First-principles data

1. pristine (10-10) face of GaN, ordered monolayer of the carboxylic acid C5H10O2 (R-COOH → RCOO* + H*, R = butyl, H* on a surface anion), grafting density 2.43 molecules/nm², 2 per simulation cell: r²SCAN+rVV10 on rev-vdW-DF2 geometries (remark: not checked against measurements) reaction energy per molecule relative to the uncoated surface and gas-phase molecules (negative = favorable) -4.04 eV